Simulation summary

pyridine adsorbed on the clean Au(111) surface, intact molecule, surface coverage 0.86 nm^-2 by rev-vdW-DF2 (remark: the real surface's reconstruction is left out) → shortest bond from adsorbate N to surface Au 2.34 Å